Calculated properties

a single Ru adatom on two layers of pseudomorphic Zn on Cu(111) by RPBE (remark: not checked against measurements; the adatom is metastable, as it's lower once it enters or rearranges the surface; functionals disagree on its spin; the added element's arrangement is assumed) => ΔE_hop, easy direction 0.871 eV
single molybdenum atom on the (110) face of silver by RPBE (remark: the same calculation in r2SCAN+rVV10 missed its lab check on barriers; the adatom is metastable, as it's lower once it enters or rearranges the surface) => ΔE_hop, easy direction 0.137 eV, E_d (hopping, second easiest direction) 0.960 eV, E_a (exchange mechanism, adatom with surface atom) 0.137 eV
single copper adatom on Mo(110) whose surface layer is a quarter Ga by PBEsol (remark: not checked against measurements; the added element's arrangement is assumed) => ΔE_hop, easy direction 0.463 eV, E_a (exchange mechanism, adatom with surface atom) 0.908 eV
adsorbed Co monomer on compressively strained Ni(111) (1.5%, biaxial) by RPBE (remark: not checked against measurements) => ΔE_hop, easy direction 0.090 eV
a single Cu adatom on bare cubic TaN(100), distorted by RPBE (remark: the same calculation in r2SCAN+rVV10 missed its lab check on barriers; a soft, vacancy-free slab, unlike the real crystal) => ΔE_hop, easy direction 0.071 eV, E_d (hopping, second easiest direction) 0.221 eV
single Rh adatom on uncoated ZrN(100) by rev-vdW-DF2 (remark: the same calculation in r2SCAN+rVV10 missed its lab check on barriers; the program warned about an electronic state) => ΔE_hop, easy direction 0.843 eV
isolated Cu_ad on Rh(111) (biaxial tension, ε = 3%) by r2SCAN+rVV10 (remark: not checked against measurements; the slab's magnetism may be an artefact) => ΔE_hop, easy direction 0.123 eV
single W adatom on one layer of pseudomorphic Ir on Ru(0001) by PBEsol (remark: not checked against measurements; the added element's arrangement is assumed) => ΔE_hop, easy direction 0.697 eV
a single Cu adatom on two layers of pseudomorphic Rh on Ir(111) by PBEsol (remark: not checked against measurements; the added element's arrangement is assumed) => ΔE_hop, easy direction 0.120 eV
single cobalt atom on the (110) face of tantalum by r2SCAN+rVV10 (remark: this method missed its lab check on barriers; functionals disagree on its spin) => ΔE_hop, easy direction 0.473 eV
single Ru adatom on bare CoSi2(111), ending in a Si-Co-Si trilayer by r2SCAN+rVV10 (remark: this method missed its lab check on barriers; functionals disagree on its spin) => ΔE_hop, easy direction 2.267 eV
adsorbed Ru monomer on compressively strained W(110) (3%, biaxial) by PBEsol (remark: not checked against measurements) => ΔE_hop, easy direction 0.906 eV